r²SCAN+U gives BaLu₂MnO₅ [Pnma] a volume of 13.6 Å³ per atom. r²SCAN+rVV10 gives Na₄SnP₆O₁₈ [P1] a computed least direct gap of 4.83 eV. r²SCAN, for the best-conducting or the mean polarisation predicts that Li₁₉Cu₂Zn₃Si₈ [P4̄] has an energy of the lowest plasmon for the best-conducting or the mean polarisation of 1.84 eV. r²SCAN+rVV10 predicts that TaAsSe [Immm] has a magnetic moment of 0.00 μB per atom.